formula; space group; system; method; remark; result
Sr2RuAlO6; Fm-3m; +1.5% biaxial strain in the (001) plane, other dimensions held; HSE12s; not the ground state; "largest local spin magnetic moment μ_spin 1.877 Bohr magnetons; strain energy Es 6.846 meV per atom; avg. in-plane stress (+ = tension) 6.289 GPa"
Lu2N; R-3m; on the lattice of Sc2N; PET-OMat-S (machine-learned potential); -; min. optical phonon freq. at Γ (imag. as negative) 112.5 cm⁻¹
BaMg2H6; P4/mmm; -; DFT-HSE06; -; volume per atom 14 Å³ per atom
NbO-type WN; -; -; DFT (LDA); -; near-Fermi-level density of states (DOS, window half-width ≈ 0.2 eV) 0.285 states/eV per atom
Sr4SSe3; Cmmm; on the lattice of Ba4SSe3; B3PW91; -; calculated electronic band gap 3.6 eV
ordered Cs0.2Rb0.8I0.4Cl0.6; Immm; -; r2SCAN+D3(BJ)-ATM; -; volume per atom 42 Å³ per atom
Na3YO3; Pm-3m; -; DFT-r2SCAN; -; "calculated density 3.418 g/cm3; average nearest-neighbor distance 2.321 Å; lattice constant a 4.642 Å; average of the 6 shortest interatomic distances from the Y site 2.321 Å"
TaSe2H; R3m; -; PET-OMAD-S+D3(BJ) (machine-learned potential); -; compression modulus 61 GPa
K2LiF3; C2/c; -; HSEsol; -; calculated electronic band gap 7.7 eV
Ti5GaAl4; P4/mmm; -; DFT-HSE06; -; calculated electronic band gap 0.0 eV
Sb2S2Te; R-3m; +0.75% biaxial strain in the (0001) plane; r2SCAN+D3(BJ); -; lattice strain Δd/d0 of the (0001) planes -0.786 %
In5GaSe3S3; P3m1; +0.75% biaxial strain in the (0001) plane; rVV10; doubtful: the gap is so narrow that the bands may be crossed or inverted; calculated minimum direct energy gap 0.086 eV
ordered PbGe0.5Sn0.5; P3m1; -1.6% biaxial strain in the (0001) plane; PET-OMat-S (machine-learned potential); -; min. optical phonon freq. at Γ (imag. as negative) 11.43 cm⁻¹
pyrite-type GeN2; -; +1% biaxial strain in the (001) plane; SevenNet-l3i5+D3(BJ) (machine-learned potential); -; volume per atom 9 Å³ per atom
InVSe2; P-6m2; -; SCAN; doubtful: it includes the strain energy of another functional's geometry; heat of formation -0.6 eV atom⁻¹
ordered ZnSn0.5Si0.5N2; I-4; -; TM; -; calculated minimum direct energy gap 1.571 eV
MoPt2; I4/mmm; -; GAM; doubtful: the average over energy may be far from the value at the Fermi level itself, and can even change the other way; near-Fermi-level density of states (DOS, window half-width ≈ 0.2 eV) 0.890 states/eV per atom
FrCsAgScCl6; F-43m; -; PET-MAD-S 1.6 (machine-learned potential); -; compression modulus 29 GPa
AgBiSTe; R3m; -; DD-RSH-CAM; -; calculated minimum direct energy gap 1.598 eV
Sc3CuIn3Si2; P-62m; -; DFT-r2SCAN; -; "basal-plane resistivity due to electron-phonon scattering at 300 K 34.06 μΩ·cm; c-axis electron-phonon resistivity at 300 K 49.49 μΩ·cm; electron-phonon coupling constant λ 0.420; average distance an electron travels between collisions at 300 K 5.403 nm"
Ru7Pt; P-6m2; -; DFT-PBEsol; -; "min. optical phonon freq. at Γ (imag. as negative) 61.70 cm⁻¹; basal-plane resistivity due to electron-phonon scattering at 300 K 8.885 μΩ·cm; c-axis electron-phonon resistivity at 300 K 15.11 μΩ·cm; electron-phonon coupling constant λ 0.457; average distance an electron travels between collisions at 300 K 6.148 nm"
ordered TaSe0.75S1.25; Cm; -; rVV10; without LO-TO splitting; top zone-centre optical mode 339 cm⁻¹
Sr2IrZn; R3m; -; DFT (LDA); doubtful; avg. Fermi velocity vF 4.264 10⁵ m/s
ordered NiAl0.5Ga0.5; P4/mmm; -; DFT-HSE06; -; heat of formation -0.6 eV atom⁻¹
N3Cl; Cmc21; -; r2SCAN+D3(BJ); -; min. optical phonon freq. at Γ (imag. as negative) 69.86 cm⁻¹
ordered Sn0.2Ge0.8; Imma; +2.4% biaxial strain in the (100) plane; DFT-PBEsol; -; min. optical phonon freq. at Γ (imag. as negative) 46.65 cm⁻¹
Pb3GeO4; I4mm; -; DFT-HSE06; without LO-TO splitting; top zone-centre optical mode 528 cm⁻¹
TiNb3Ru; R3m; -; rev-vdW-DF2; -; "near-Fermi-level density of states (DOS, window half-width ≈ 0.4 eV) 0.922 states/eV per atom; Ti4Ru–Nb4Ru mixing energy (R-3m endmembers as reference) 22.58 meV per atom"
NiSiP; F-43m; -; DFT-PBEsol; -; "near-Fermi-level density of states (DOS, window half-width ≈ 0.2 eV) 0.584 states/eV per atom; avg. Fermi velocity vF 5.277 10⁵ m/s; Drude ħω_p (rms average over x, y and z) 6.098 eV; direction-averaged resistivity scaling figure of merit (ρ0λ) 8.153 10⁻¹⁶ Ω m²"
MoCu5; Cmmm; -; EAM (force field); doubtful: it relaxed to a cell whose proportions differ from the given one's by over 8%; volume per atom 13 Å³ per atom
ordered Ge2.5Si0.5N4; R-3m; -; DFT-r2SCAN; -; harmonic average of the effective mass of holes over crystal directions 0.770 m0
ordered GaP0.25As0.5Sb0.25; I-42m; -; GFN1-xTB (tight binding); -; "polycrystalline shear modulus in the Voigt-Reuss-Hill approximation 29.65 GPa; VRH Young's modulus 76.28 GPa; stiffness matrix element C11 86.92 GPa; stiffness matrix element C12 45.36 GPa; stiffness matrix element C13 46.18 GPa; stiffness matrix element C33 86.37 GPa"